Computed values

Bi4Sb4Se7STe4, sheet by GGA-PBE (remark: doubtful: it includes the strain energy of another functional's geometry) => energy of mixing from BiSbSe2Te and BiSbS2Te as such sheets 0.846 meV/atom
Bi2Sb2SeS3Te2, two-dimensional crystal by WC (remark: doubtful: it includes the strain energy of another functional's geometry) => energy of mixing from BiSbSe2Te and BiSbS2Te as such sheets -0.207 meV/atom